HISS predicts that a vacancy on the Ga site near the interface of HfO$_2$ and GaN (0001) (6.1 Å into the GaN from interface 1, the Ga face, (0001), of GaN against HfO2, at a site bonded to 4 N, Fermi level at the VBM of GaN, against α-Ga) (remark: one site in one model; the defect moves or rebonds away from this site; a hybrid's energy for a metal is a doubtful reference; not checked against measurements) has a ΔE$_f$, charge state +3 of 3.99 eV and a ΔE$_f$, charge state +2 of 5.85 eV. B3LYP-D4/C-PCM gives the first transition state in the aqueous cleavage of the Si-Si bond of Si(OH)F-Si on an edge of a ten-atom cage cut from silicon and capped with H, as on a (100) face (a cluster model of silicon) by water (helped by NH3) (3 further explicit waters, etchant at 1 mol/L, associative path; at this point: Si-O forms and H transfer) an interatomic distance r(Si-Si) for the bond to the departing group of 2.354 Å, an imaginary frequency magnitude of 421 cm^-1, a length of the forming Si–O bond of 2.202 Å and a ∠(forming bond, bond to LG) of 88 deg. r2SCAN molecular dynamics gives the recoil ejection of HfF from the surface of fluorinated monoclinic HfO$_2$(-111) surface with 18.3 F atoms per nm² (kick along the outward normal to the group HfF as a whole with ligands that it shared with its neighbours, which has 3 Hf-O, 3 Hf-F and 1 F-Hf bonds to the surface and whose Hf lies 2.23 Å below the highest atom, 1.31 nm² cell at 0 K, one trajectory after a recoil of 22.28 eV, the departing fragment being the kicked atoms with any ligands that hung on them, less any that have broken away) a F$_{restore}$ on the departing fragment, t = 12.83 fs of 5.56 eV/Å, a F$_{restore}$ on the departing fragment, t = 23.14 fs of 4.93 eV/Å, a F$_{restore}$ on the departing fragment, t = 36.39 fs of 4.28 eV/Å, a F$_{restore}$ on the departing fragment, t = 50.23 fs of 4.89 eV/Å, a F$_{restore}$ on the departing fragment, t = 65.19 fs of 6.70 eV/Å and a F$_{restore}$ on the departing fragment, t = 82.41 fs of 6.36 eV/Å. RPBE predicts that a single Hf adatom at a close-packed step of fcc Co(100) (remark: the same calculation in r2SCAN+rVV10 missed its lab check on metal adatoms; one such structure, met by chance) has an E$_{ads}$ relative to the isolated atom, incorporated or surface-restructured configuration of -6.330 eV. PBEsol ΔSCF on r2SCAN+rVV10 geometries predicts that a Mg atom (bonded to 7 C, and to As of the surface) of intact adsorbed MgCp2 on bare (110) face of GaAs (coverage 0.74 per nm²) (remark: not checked against measurements; partly dissociated, with a bond stretched by over 18%) has a ΔBE of Mg 2p3/2 vs. 10-fold C-coordinated Mg in gas-phase Mg(C5H5)2 of -1.14 eV. HSE06 ΔSCF on r2SCAN+rVV10 geometries predicts that a Ti atom (bonded to 4 N, and to N of the surface) of intact adsorbed Ti(NMe2)4 on bare GaN(10-10) (coverage 1.01 per nm²) (remark: not checked against measurements; partly dissociated, with a bond stretched by over 18%; less sure, as electrons probably drifted into a level that the hole pulls down; less sure for a transition metal in a compound) has a core-level Ti 2p3/2 binding-energy shift (relative to Ti bonded to 4 N in gaseous Ti(NMe2)4) of 0.99 eV. r2SCAN+rVV10 gives the reaction Si-H + CH3OH → Si-OCH3 + H2 of one molecule with one Si-H bond in hydrogenated amorphous silicon, with 10% H (modelled as H12Si108) (at one 1.5 Å bond picked as typical, with the attacked Si bonded to H at 1.50, Si at 2.33, Si at 2.35 and Si at 2.48 Å, and the leaving H to 1 Si, with the molecule beside it, before it reacts) (remark: a learned potential made the glass) a Bader charge on the attacked Si atom of 0.61 e, a leaving H Bader charge of -0.62 e, a partial charge (Bader) on the molecule's O of -1.18 e and a Bader effective charge of the H atom that undergoes transfer of 0.60 e. r2SCAN+rVV10 gives the reaction O-BMe2* + NH3 → O-BMe(NH2)* + CH4 (co-reactant's ligand exchange; following O-H* + BMe3 → O-BMe2* + CH4; the grafted B is bonded to one O of the surface) on OH-terminated α-cristobalite SiO$_2$(101) with 4.9 OH nm⁻² as single silanols (1.63 nm² cell) a saddle-point distance R(B···N) of the bond formed in the reaction of 1.59 Å, a saddle-point distance R(H···O) of the bond formed in the reaction of 1.61 Å, a saddle-point distance R(H···C) of the bond formed in the reaction of 1.24 Å, a saddle-point distance R(N···H) of the bond broken in the reaction of 1.06 Å, a saddle-point distance R(O···H) of the bond broken in the reaction of 1.45 Å and a saddle-point distance R(B···C) of the bond broken in the reaction of 1.90 Å. r2SCAN meta-GGA gives an O atom (bonded to 1 Ga and 2 Zn; 2.45 Å from the defect) at an O vacancy with one H 2.0 Å away (charge -1; as H on metal; the missing O was bonded to 2 Ga and 2 Zn; the metals nearest to the vacant site are Ga at 1.5 Å, Zn at 1.6 Å, Ga at 2.0 Å, Zn at 2.7 Å and Zn at 2.8 Å) in amorphous Ga-Zn oxide (Ga:Zn = 2:1) (remark: not checked against measurements; a learned potential made the glass; metals trap two of the electrons; without the cell's charged background, about 0.2 eV higher per unit of positive charge; with the core hole its sign may differ) an initial-state O 1s core-level binding energy shift relative to the O average in the defect-free film of -0.45 eV and an initial-state O 1s core-level shift (CLS) from the same atom's binding energy in the pristine structure of 0.17 eV. LAK on r2SCAN geometries predicts that an H that isn't a hydroxyl's at an O vacancy holding one H (charge 0; with one electron trapped on metals) in a-InGaZnO (In:Ga:Zn = 1:3:6) (remark: not checked against measurements; a learned potential made the glass; such forms are almost never the stable ones; some sites may ionize in a larger cell) has a ¹H hyperfine Fermi contact term (28-site average) of 54 MHz, an A$_{iso}$(¹H) (min. of 28 sites) of 2.0 MHz, a highest isotropic hyperfine constant a$_{iso}$ of ¹H across 28 sites of 220 MHz, a 1σ spread in A$_{iso}$(¹H) across 28 sites of 61 MHz and an isotropic ¹H hfcc, average of the 9 sites where it's bound to 1 Ga and 1 Zn of 43 MHz. RPBE on r2SCAN geometries predicts that substitutional osmium on the carbon site in molybdenum monocarbide (MoC) (P-6m2, hexagonal) (remark: not checked against measurements) has a dissolution energy of Os with bulk Os and diamond as reference states of 7.17 eV. binary-encounter-Bethe (BEB) theory on G0W0 levels//ωB97X-D3(BJ) gives gaseous ScCl2(SMe) (name: dichloro(methanethiolato)scandium) (remark: not checked against measurements) a 10 eV total electron ionisation (EI) cross-section of 0.0544 Å², a 12 eV total electron ionisation (EI) cross-section of 0.686 Å², a 15 eV total electron ionisation (EI) cross-section of 3.29 Å², a 20 eV total electron ionisation (EI) cross-section of 7.61 Å², a 30 eV total electron ionisation (EI) cross-section of 13.1 Å² and a 50 eV total electron ionisation (EI) cross-section of 17.0 Å². ωB97M-V//ωB97X-D3(BJ) (ωB97X-V for some structures) predicts that the product complex of the gas-phase protolysis Co(CH2CHCH2)(CO)3 + HN(CH3)2 → Co(N(CH3)2)(CO)3 + CH3CHCH2 (singlet) (remark: not checked against measurements) has a relative enthalpy at 298 K (vs. separated reactants) of 47.1 kJ/mol. r2SCAN meta-GGA predicts that a free-standing 0.98 nm diameter [2-1-10] nanowire of Pt2Al3 (P-3m1) (20 atoms per repeat, as Al12Pt8) (remark: partly reconstructed from the ideal cut) has a density of states at the Fermi level of 0.444 states/(eV atom). DFT (PBEsol) gives the band of the O-H stretch of OH bonded to Si (5 modes per cell) at the reacting site before the step O-H* + SiMe3(NMe2) → O-SiMe3* + HNMe2 on OH-terminated Si(111) (one OH per surface Si atom) (1.2 nm² cell) (remark: an idealized termination) an average interatomic distance in the bonds that stretch of 0.975 Å. LAK on r2SCAN geometries predicts that an In atom (bonded to 5 O; 3.45 Å from the defect) at an O vacancy (charge +2; the missing O was bonded to 1 In and 2 Ga; nearest metals In at 2.3 Å, Ga at 2.3 Å, Ga at 2.4 Å, In at 2.9 Å and In at 3.4 Å) in amorphous In-Ga-Zn oxide (In:Ga:Zn = 3:2:1) (remark: such values missed their lab check, which had only other elements; a learned potential made the glass; includes a lasting rearrangement of the glass) has a ¹¹⁵In nuclear quadrupole coupling constant (C_Q) of 217 MHz. rev-vdW-DF2 predicts that the reaction SiCl4* → SiCl3* + Cl* on Si-terminated IrSi(011) (axes b < a < c) precovered with 3.8 PF3 per nm² (1.57 nm² cell) (remark: this method missed its lab check on clean surfaces' barriers) has a transition-state energy relative to the adsorbed reactant of 1.47 eV, a saddle-point energy with respect to the gaseous reactant of 1.07 eV and a ΔE$_a$,app (covered − clean), with gas-phase reference states of 0.72 eV. harmonic transition-state theory on r2SCAN+rVV10//rev-vdW-DF2 predicts that the reaction Rh(acac)(cod)* → Rh(cyclo[CH2CH2CHCHCH2CHCHCH])(acac)* + H* on Rh(111) precovered with 11.4 Al per nm² (1.57 nm² cell, acac: acetylacetonate, cod: 1,5-cyclooctadiene) (remark: the same calculation in rev-vdW-DF2 missed its lab check on clean surfaces' barriers; the layer has a lower arrangement that the search missed; the search may have missed a lower arrangement of the layer; the slab's lower magnetic state isn't used; may be too fast, as any rise to the separated fragments isn't counted) has a log10 of the reaction probability per incident gas molecule at 300 °C of 0.0. r2SCAN meta-GGA predicts that the gallium–vacancy pair moving on the nitrogen sublattice in TiTaN$_2$ (I4$_1$/amd, tetragonal) (an ordered alloy) (remark: not checked against measurements; activation energies built on it missed their lab check) has an activation energy for migration within the (001) plane of 2.72 eV, an upper bound on the migration barrier for three-dimensional diffusion of 2.83 eV and an energy of the highest solute–vacancy exchange transition state above the lowest-energy solute–vacancy pair of 2.39 eV. DD-r2SCAN gives substitutional chromium on the gallium site in gallium antimonide (GaSb) (net spin 3 μB at charge 0 and 4 μB at charge -1) (remark: may be a broken-symmetry spin state; such values missed their lab check) a photoluminescence linewidth at 0 K for recombination of a conduction-band electron with the defect in charge state 0 of 0.06 eV and a 0 K emission peak width (FWHM) for capture of a VBM hole by the -1 charge state of 0.06 eV. r2SCAN on HSE06 geometries gives a complex of substitutional silicon on the aluminum site and substitutional zinc on the aluminum site in alpha-alumina (charge -1, spin 1/2, about C1 symmetry, nucleus: O with 3 Al at 1.80 to 1.91 Å, 2.3 Å from the atom with the most spin) (remark: this charge is never the stable one) a C$_Q$(¹⁷O) of 2.27 MHz and a Voronoi spin population of the atom of 0.084 electrons. rev-vdW-DF2//r2SCAN+rVV10 gives MoF6 adsorbed on Si0.5Ge0.5(100), with OH on each dimer's Si and H on its Ge, on alternate sides of the row (coverage 0.82 per nm², intact) (remark: not checked against measurements; the gap nearly closes, so it's sensitive to the cell and method; one random arrangement of the alloy; at best metastable, as a reacted form is lower in r2SCAN+rVV10) an adsorbate binding energy E$_b$ (more negative = stronger binding) of -0.88 eV. RPBE//rev-vdW-DF2 predicts that the reaction (MeCp)* → cyclo[C(CH3)CHCCHCH]* + H* on Al-terminated D023-ZrAl3(110) has a transition-state energy relative to the adsorbed reactant of 1.37 eV. HSE06 hybrid DFT predicts that an O atom (bonded to 1 C at 1.49 Å and 2 Al at 1.75 to 2.17 Å; 2.1 Å from the defect's centre; 0.6 Å into the amorphous Al2O3 from the interface at the C face (000-1) of 4H-SiC) at an O vacancy (charge +2; 1.8 Å into the amorphous Al2O3 from the interface at the C face (000-1) of 4H-SiC) in a stack of Al$_2$O$_3$/4H-SiC(0001) interface (remark: one small model of the interface; includes a wider rearrangement of the stack; atoms move off their sites) has a ground-state IAO charge of O of -0.64 e.